Simulation summary

compound; symmetry; method; remark; mixing energy relative to RhCuAl and RhNiAl in the Fmmm structure [meV per atom]
Rh4CuNi3Al4 intermetallic; Amm2, #38; SevenNet-l3i5 (machine-learned potential); doubtful; 5.357